| Crystal | Space group | Case | Method | Remark | Result |
|---|---|---|---|---|---|
| alpha-quartz SiO2 | P3221 | Pd migration by the interstitial mechanism, path: the lowest for long-range travel along one line, charge +1 | DFT (PBEsol) | a rival form or path lies close; not checked against measurements | pressure derivative of the migration barrier, dE_m/dP 6.1 Å³ |
| o-hafnium(IV) oxide | Pca21, No. 29 | interstitial S diffusion, path: the lowest for long-range travel along one line, charge +2 | r2SCAN meta-GGA | a rival form or path lies close; not checked against measurements | pressure derivative of the migration barrier, dE_m/dP 4.1 Å³; dE_m/dε for in-plane biaxial strain, (001) plane (ε > 0 in tension) -160 meV/%; strain derivative of the migration barrier for uniaxial stress along [100] (tensile strain positive) -122 meV/% |
| monoclinic zirconium(IV) oxide | P21/c, No. 14 | interstitial La diffusion, path: the lowest for long-range travel along one line, charge +3 | r2SCAN meta-GGA | a rival form or path lies close; not checked against measurements | pressure derivative of the migration barrier, dE_m/dP -4.8 Å³; dE_m/dε for in-plane biaxial strain, (001) plane (ε > 0 in tension) 169 meV/%; strain derivative of the migration barrier for uniaxial stress along [100] (tensile strain positive) 64 meV/% |
| zinc-blende aluminium arsenide | F-43m, No. 216 | interstitial P diffusion, path: the lowest for long-range travel, charge +1 | HSE06 hybrid DFT | a rival form or path lies close; a doubtful electronic state; not checked against measurements | pressure derivative of the migration barrier, dE_m/dP 0.1 Å³; biaxial strain sensitivity of the activation energy for migration, (001) plane, tension positive, signed minimum over orientations -18 meV/%; strain derivative of the migration barrier for biaxial strain in the (001) plane (tensile positive), maximum over orientations 8 meV/%; lowest (signed) strain coefficient of the migration energy among orientations, under uniaxial tension along [110] -67 meV/%; maximum strain derivative of the migration barrier over orientations, uniaxial stress along [110] (tensile strain positive) 49 meV/% |
| α-germanium | - | interstitial Zr diffusion, path: the lowest for long-range travel, charge +2 | DFT (PBEsol) | the same calculation in r2SCAN missed its lab check | pressure derivative of the migration barrier, dE_m/dP 12.3 Å³; dE_m/dε for in-plane biaxial strain, (001) plane (ε > 0 in tension) -61 meV/%; lowest (signed) strain coefficient of the migration energy among orientations, under uniaxial tension along [110] -38 meV/%; maximum strain derivative of the migration barrier over orientations, uniaxial stress along [110] (tensile strain positive) -21 meV/% |
| ZB indium monophosphide | - | interstitial H diffusion, path: the lowest for long-range travel, charge +1 | r2SCAN meta-GGA | this method missed its lab check | pressure derivative of the migration barrier, dE_m/dP -9.3 Å³; biaxial strain sensitivity of the activation energy for migration, (001) plane, tension positive, signed minimum over orientations 14 meV/%; strain derivative of the migration barrier for biaxial strain in the (001) plane (tensile positive), maximum over orientations 81 meV/%; lowest (signed) strain coefficient of the migration energy among orientations, under uniaxial tension along [110] 3 meV/%; maximum strain derivative of the migration barrier over orientations, uniaxial stress along [110] (tensile strain positive) 77 meV/% |
| HfZrO4 (hafnium zirconate) | Pc, No. 7 | interstitial In diffusion, an ordered alloy, path: the lowest for long-range travel along one line, charge +3 | HSE06 hybrid DFT | depends on the cell's size; a rival form or path lies close; not checked against measurements | pressure derivative of the migration barrier, dE_m/dP -0.2 Å³; dE_m/dε for in-plane biaxial strain, (001) plane (ε > 0 in tension) 6 meV/%; strain derivative of the migration barrier for uniaxial stress along [100] (tensile strain positive) -5 meV/% |
| Rh | Fm-3m | Si migration by the vacancy mechanism, path: the lowest for long-range travel, on Rh's site, paired with a vacancy of Rh | r2SCAN meta-GGA | the same calculation in PBEsol missed its lab check | pressure derivative of the migration barrier, dE_m/dP 2.6 Å³; biaxial strain sensitivity of the activation energy for migration, (111) plane, tension positive, signed minimum over orientations -88 meV/%; strain derivative of the migration barrier for biaxial strain in the (111) plane (tensile positive), maximum over orientations -8 meV/%; lowest (signed) strain coefficient of the migration energy among orientations, under uniaxial tension along [100] -83 meV/%; maximum strain derivative of the migration barrier over orientations, uniaxial stress along [100] (tensile strain positive) 14 meV/% |